First-principles data

Crystal  Space group  System  Method  Remark  Result
SiC (silicon carbide)  F-43m, cubic  N dopant on the Si sublattice at the C-core Lomer dislocation (pure edge), Burgers vector 1/2⟨110⟩, line along ⟨110⟩, glide plane (001), core structure: 5/7 ring, one defect per 12.3 Å of line  r2SCAN  this method missed its lab check in Si; the crystal between the cell's cores is strongly sheared  dislocation binding energy for a Fermi level 0.34 eV above the valence band maximum, positive if attractive 2.63 eV; dislocation binding energy for a Fermi level 1.66 eV above the valence band maximum, positive if attractive 2.63 eV
In-on-Hf substitutional defect near the amorphous HfO2/amorphous InGaZnO4 heterointerface  -  5.7 Å into the amorphous HfO2 from interface 1, at a site bonded to 7 O  HSE06  one site in one model; this method missed its lab check  17O isotropic hyperfine interaction at the main spin-bearing atom, charge state 0 -43.8 MHz
(111) surface of cubic bixbyite Y2O3, initially clean, following adsorption of 9.3 HBr nm⁻²  -  removal of one surface atom as H2O(g), 1.94 nm² cell  RPBE//r2SCAN+rVV10  not checked against measurements; a rebuilt layer, which a real surface needn't reach; an upper bound  minimum removal energy over the sites sampled, any ligands coming from the surface 0.29 eV
anatase TiO2 (I41/amd) with a 1.56% Sn fraction on the Ti sublattice (4.6×10²⁰ cm⁻³)  -  periodic array of neutral dopants, at the undoped r2SCAN lattice, site symmetry -42m  r2SCAN  not checked against measurements  average Sn nearest-neighbor distance 2.027 Å; smallest first-neighbour distance around tin 2.009 Å; max. Sn NN distance 2.062 Å; off-centre displacement of tin 0.00 Å; mean NN distance dNN of the replaced atom (undoped host) 1.951 Å
aqueous cleavage of the Ga-O bond of Ga(OH)2(H2O)-OIn(OH)2(H2O) (a cluster model of an oxide of In, Ga, Zn or Sn, such as IGZO or ITO) by oxalic acid  -  3 further explicit waters, etchant at 1 mol/L, a path on which the metal first binds the new group  r2SCAN-D4/SMD//B3LYP-D4  this method missed its lab check; includes the metal's uptake of water; the metal may hold too few waters; forms with a further bridge, which can be much lower, were left out  Gibbs energy change ΔG for forming the prereaction complex from the separated reactants at 25 °C -50.4 kJ/mol; relative Gibbs energy of TS1 (Ga-O formation, 25 °C, separated reactants taken as zero) -44.5 kJ/mol; free energy at 25 °C of the intermediate with the bond unbroken and a new non-aqua ligand on the metal centre, relative to the isolated reactants -80.8 kJ/mol; free energy of the second transition state (Ga–O bond breaking) relative to the isolated reactants at 25 °C -28.3 kJ/mol; Gibbs free energy of the product complex relative to the separated reactants at 25 °C -46.0 kJ/mol
hydroxylated monoclinic ZrO2(-111), with 4.5 bridging OH per nm²  -  C atom (bonded to H, 2 C and Co; one of 5 alike) of intact adsorbed CoCp(CO)2, coverage 0.75 per nm²  r2SCAN on r2SCAN+rVV10 geometries  -  C Bader charge (ground state) -0.15 e; Bader charge of C with the core hole (hole charge included) -1.22 e; core-hole-induced increase in the adsorbate's Bader electron count (overestimates CT) 0.09; range (max − min) of C 1s shifts over like atoms in the initial-state approximation 0.49 eV
Ti2AlN  P63/mmc  Mg on Ti's site  optB86b-vdW on r2SCAN geometries  not checked against measurements  solution energy of Mg relative to bulk Mg and bulk Ti 1.93 eV
NiCl adsorbed on Ni-terminated δ-Ni2Si(100) (axes b < a < c) precovered with 5.7 Cl per nm²  -  1.05 nm² cell  optB88-vdW//rev-vdW-DF2  the same calculation in rev-vdW-DF2 missed its lab check on clean surfaces; an adsorbed state may be short-lived  formation energy with Ni(s), HCl(g) and H2(g) as reference states -1.05 eV; shift in adsorption energy vs. the clean surface (positive if weaker) 0.29 eV
amorphous Ga-Zn-O with Ga:Zn = 1:2  -  O atom (bonded to 3 Zn; 2.98 Å from the defect) at an O vacancy holding one H (charge -1; as H on metal; the missing O was bonded to 1 Ga and 3 Zn; nearest metals Zn at 1.8 Å, Zn at 1.9 Å, Zn at 1.9 Å, Ga at 2.3 Å and Zn at 3.2 Å)  r2SCAN  such values missed their lab check; a learned potential made the glass; metals trap two of the electrons, and in HSE06 such forms are almost never as stable as charge +1  C_Q(¹⁷O) 4.54 MHz; ηQ 0.77
amorphous In-Ga-Zn oxide (In:Ga:Zn = 3:1:2)  -  Ga atom (with a share of the trapped electrons; neighbours O at 1.86, 1.87 and 2.00 Å; nearest metal In at 2.68 Å; 2.76 Å from the defect) at interstitial H (charge -1; as a hydroxyl; nearest metals Zn at 2.6 Å, In at 2.8 Å, Ga at 2.8 Å, In at 2.8 Å and Zn at 2.9 Å)  r2SCAN  such values missed their lab check; a learned potential made the glass; it may ionize in a larger cell; metals trap two of the electrons, and in HSE06 such forms are almost never as stable as charge +1; the sign means little, as η is near 1  nuclear quadrupole coupling constant C_Q of ⁷¹Ga 20.2 MHz; ηQ 0.95
RuAl  Pm-3m  Cu-Cu pair (Cu on Ru's site), CsCl type structure, 108-site supercell, 4.21 Å apart, on lattice sites 4.22 Å apart, sharing 4 host neighbours  r2SCAN  not checked against measurements  binding energy of the complex (positive if association is favoured) -0.011 eV
S incorporated interstitially just under the mixed Ni–Si termination of NiSi(010)  -  axes b < a < c, 1.7 S atoms/nm², most stable site 2.15 to 4.3 Å deep  RPBE on rescaled rev-vdW-DF2 geometries  the same calculation in rev-vdW-DF2 missed its lab check on pure metals; metastable, as a structure with a displaced host atom lies over 1 eV lower  S absorption energy relative to H2S(g) − H2(g) (negative if exothermic) 3.57 eV; energy relative to adsorbed S 5.03 eV
excess Pt atom in non-crystalline TaB2  -  relaxed from the largest voids, mean over sites  RPBE on r2SCAN geometries  the same calculation in r2SCAN missed its lab check; a learned potential made the glass; some hops end in hardly any well; single hops understate the barrier to diffusion  smallest single-jump activation barrier 1.91 eV; saddle-point energy of the lowest-barrier hop relative to bulk Pt 2.36 eV
rhombohedral LAO  R-3c, rhombohedral  zinc in an interstitial position  r2SCAN  -  zinc Bader net charge at a total defect charge of +2 1.21 e; zinc Bader net charge at a total defect charge of +1 1.03 e; zinc Bader net charge at a total defect charge of -1 0.48 e
bare Co(0001)  -  reaction F* + SiF3* → SiF4 (ligand's removal by a reducing agent's fragment; following SiF4 → SiF3* + F*; the grafted Si is bonded to one Co of the surface), 0.84 nm² cell  RPBE//r2SCAN+rVV10  not checked against measurements  activation barrier 0.55 eV; backward barrier from the adsorbed products 0.05 eV
diamond cubic Si  Fd-3m  Bi on Si's site next to Bi on Si's site, net spin 1 μB at charge +1 and 0 μB at charge 0  r2SCAN  one charge is never the lowest (negative U); it has rearranged away from the named sites; the pair isn't bound at some charges; such values missed their lab check  relaxation energy in charge state +1, from the equilibrium geometry of charge state 0 0.35 eV